We ran rev-vdW-DF2//r2SCAN+rVV10 on the reaction HfCp(NMe2)3 → C11H22HfN3* + H* (by C-H scission; HfCp(NMe2)3 = (cyclopentadienyl)tris(dimethylamido)hafnium) at a full inhibitor layer of (dimethylamino)trimethylsilane (bound by SiMe3(NMe2) → SiC5H14N* + ½ H2; 1.9 per nm²), less one molecule per cell, on bare Ru(0001) (1.57 nm² cell) (remark: not checked against measurements) and found that its transition-state energy relative to the separated reactants is -1.26 eV, its activation barrier from the adsorbed state is 0.41 eV, its inhibitor-induced shift in transition-state energy (inhibited minus uninhibited surface, each at its best site) is 1.08 eV and its reaction energy to the adsorbed products, relative to the separated reactants is -2.13 eV.